DFT results

1. a bilayer of GaSe-type Ga2SSe (S-Ga-Ga-Se from the bottom) on HfS2 in AbC AccA stacking, sites lettered from the bottom, anions in capitals, strained to a common lattice: LDA (remark: not checked against measurements) calculated energy band gap 0.80 eV